PBEsol predicts that an interstitial sulfur atom at a ⟨100⟩-type edge dislocation in cubic Mo (space group Im-3m) (Burgers vector b = ⟨100⟩, ξ = ⟨011⟩, glide on (011), linear defect density of 1 per 8.9 Å) has a distance between S and its closest neighboring atom in the bulk of 2.14 Å and a q_Löwdin(S), bulk of 0.31 e.